DD-r2SCAN predicts that interstitial C in monoclinic HfO2 (P21/c) (net spin 0 μB at charge 0 and 1 μB at charge -1, in a metastable form at charge -1) (remark: a lower electronic state was found; one charge is never the lowest (negative U); the host also self-traps holes; such values missed their lab check) has an emission FWHM at 0 K for hole capture in charge state -1 of 0.60 eV.
hybrid DFT (HSE06) gives C on Si's site next to interstitial H in 4H-SiC (P63mc) (on the hexagonal site of Si, net spin 0 μB at charge +1 and 1 μB at charge 0, in a metastable form at charge +1) (remark: such values missed their lab check) a luminescence band width at 0 K for capture of an electron by the defect with charge +1 of 0.40 eV and an emission FWHM at 0 K for hole capture in charge state 0 of 0.41 eV.